CH3CCH2* on Al-terminated θ-CuAl2(001) / rev-vdW-DF2 / shortest interfacial C–Al bond, adsorbate C to surface Al: 2.01 Å / longest intra-adsorbate C-H bond length: 1.11 Å / length of the longest C-C bond within the adsorbed species: 1.54 Å
C2 adsorbed on Al/Ni-terminated NiAl(110) / rev-vdW-DF2 / shortest interfacial C–Al bond, adsorbate C to surface Al: 1.94 Å / shortest interfacial C–Ni bond, adsorbate C to surface Ni: 2.12 Å / carbon–carbon bond length in the adsorbate: 1.30 Å